DFT results

monoclinic PtSTe (space group C2/m), neutral Pt vacancy, 36-atom cell by rVV10 => DOS near E$_{F}$ (about ±0.4 eV) 0.322 states/eV per atom
hexagonal NbTa$_{2}$N$_{3}$ (space group P6$_{3}$/mmc) by SCAN => DOS near E$_{F}$ (about ±0.4 eV) 0.255 states/eV per atom
trigonal Ta$_{3}$TiC$_{2}$Sn$_{2}$ (space group P3m1), neutral C vacancy (next to 6 Ta), 32-atom cell by r²SCAN+SOC => DOS near E$_{F}$ (about ±0.4 eV) 0.497 states/eV per atom
YB6 (space group Pm-3m), W substituting for Y, 1 in 4 by PBEsol => DOS near E$_{F}$ (about ±0.4 eV) 0.185 states/eV per atom
cubic Cu$_{16}$FeBe$_{15}$ (space group Fm$\bar{3}$m) by r²SCAN => DOS near E$_{F}$ (about ±0.4 eV) 0.289 states/eV per atom, spin polarization near E$_{F}$ -13.56 %, maximum spin magnetic moment on a single atom 2.751 Bohr magnetons
monoclinic Sc$_{5}$CO$_{5}$ (space group C2/m), neutral O vacancy (site 1 of 3), 33-atom cell by PBEsol => DOS near E$_{F}$ (about ±0.4 eV) 0.263 states/eV per atom
rhombohedral Sc$_{8}$C$_{3}$Se$_{3}$O (space group R$\bar{3}$m) by HSE06 => DOS near E$_{F}$ (about ±0.4 eV) 0.293 states/eV per atom
tetragonal W$_{2}$B (space group I4/mcm), B-site O, 12.5% O by BEEF-vdW => DOS near E$_{F}$ (about ±0.4 eV) 0.614 states/eV per atom
cubic AlFe$_{2}$Si (space group Pm$\bar{3}$m), neutral antisite Si on the Al sublattice (8-fold site), 32-atom cell by r²SCAN+rVV10 => DOS near E$_{F}$ (about ±0.4 eV) 0.740 states/eV per atom
rhombohedral TcAg$_{2}$I$_{6}$ (space group R$\bar{3}$), Tc-site Sb, 1 in 4 by r²SCAN => DOS near E$_{F}$ (about ±0.4 eV) 0.797 states/eV per atom
monoclinic TaGa$_{8}$Te$_{7}$ (space group Pm), middle pair by HSE06+D3(BJ) => DOS near E$_{F}$ (about ±0.4 eV) 0.227 states/eV per atom
δ-Cr, substitutional Mg atom (12-fold site), 3.12% Mg by r²SCAN => DOS near E$_{F}$ (about ±0.4 eV) 0.806 states/eV per atom
cubic W (space group Im$\bar{3}$m), substitutional Sb atom, 1 in 32 by HSE06 => DOS near E$_{F}$ (about ±0.4 eV) 0.342 states/eV per atom
hexagonal Al$_{5}$Ba$_{5}$Si (space group P$\bar{6}$m2), Ba-site Sr (5-fold site), 1 in 15 by r²SCAN+SOC => DOS near E$_{F}$ (about ±0.4 eV) 0.414 states/eV per atom
orthorhombic CrCoP$_{2}$ (space group Pmc2$_{1}$), neutral Co vacancy, 32-atom cell by r²SCAN => DOS near E$_{F}$ (about ±0.4 eV) 0.423 states/eV per atom, spin polarization near E$_{F}$ -8.16 %, total spin magnetic moment of the cell 9.917 Bohr magnetons, maximum spin magnetic moment on a single atom 1.706 Bohr magnetons
hexagonal MoHfN$_{2}$ (space group P$\bar{6}$m2) by PBEsol => DOS near E$_{F}$ (about ±0.4 eV) 0.445 states/eV per atom
rhombohedral Ru$_{3}$TiBa$_{4}$O$_{12}$ (space group R$\bar{3}$m), Ba-site K (site 2 of 2), 1 in 8 by r²SCAN => DOS near E$_{F}$ (about ±0.4 eV) 0.284 states/eV per atom, spin polarization near E$_{F}$ -45.78 %, total spin magnetic moment of the cell 8.999 Bohr magnetons, maximum spin magnetic moment on a single atom 1.399 Bohr magnetons
orthorhombic Ag$_{2}$Au (space group Fddd), Ag-site Cu (next to 8 Ag and 4 Au), 1 in 16 by r²SCAN => DOS near E$_{F}$ (about ±0.4 eV) 0.273 states/eV per atom
trigonal Zr$_{5}$Si$_{3}$ (space group P$\bar{3}$1m), Si-site Ge, 1 in 18 by HSE06 => DOS near E$_{F}$ (about ±0.4 eV) 0.366 states/eV per atom
LaPdCuZn (space group R3m), neutral Cu vacancy, 32-atom cell by HSE06 => DOS near E$_{F}$ (about ±0.4 eV) 0.508 states/eV per atom
orthorhombic Si$_{5}$C (space group Cmc2$_{1}$) by GFN1-xTB (tight binding) => DOS near E$_{F}$ (about ±0.4 eV) 0.174 states/eV per atom
orthorhombic AlNi$_{3}$Co$_{3}$Nb (space group Amm2) by vdW-DF => DOS near E$_{F}$ (about ±0.4 eV) 1.026 states/eV per atom, spin polarization near E$_{F}$ -31.87 %, maximum spin magnetic moment on a single atom 0.770 Bohr magnetons
triclinic Nb$_{2}$TiZr$_{3}$N$_{6}$ (space group P1) by r²SCAN => DOS near E$_{F}$ (about ±0.4 eV) 0.363 states/eV per atom
AuCu4Zn4 (space group I4/mmm) by r²SCAN => DOS near E$_{F}$ (about ±0.4 eV) 0.261 states/eV per atom
Sr2Ca6RhAg (space group Fm-3m), La substituting for Sr, 1 in 8 by r²SCAN => DOS near E$_{F}$ (about ±0.4 eV) 0.797 states/eV per atom
cubic Cu$_{4}$HfMg (space group F$\bar{4}$3m), Cu-site Pt, 1 in 16 by PBEsol => DOS near E$_{F}$ (about ±0.4 eV) 0.456 states/eV per atom
W3MoGe4Si4 (space group P4mm), neutral Ge vacancy (next to 1 Ge, 4 Si and 5 W), 48-atom cell by HSE06 => DOS near E$_{F}$ (about ±0.4 eV) 0.191 states/eV per atom
TlSe-type In$_{0.5}$Ga$_{0.5}$Se (space group I4/mcm), neutral He at an interstitial site, 32-atom cell by HSE06 => DOS near E$_{F}$ (about ±0.4 eV) 0.102 states/eV per atom
tetragonal GaCuPd$_{4}$As (space group P4/mmm), neutral antisite Pd on the Ga sublattice, 28-atom cell by EV93 => DOS near E$_{F}$ (about ±0.4 eV) 0.360 states/eV per atom
Ru3Co2Al5 (space group P2/m) by v2-sregTM => DOS near E$_{F}$ (about ±0.4 eV) 0.650 states/eV per atom
Pd5Si (space group Cmcm), neutral Si vacancy, 36-atom cell by r²SCAN => DOS near E$_{F}$ (about ±0.4 eV) 0.734 states/eV per atom
Zr3Ti2NbN6 (space group P3m1), Sb substituting for Nb, 1 in 4 by HSE06 => DOS near E$_{F}$ (about ±0.4 eV) 0.297 states/eV per atom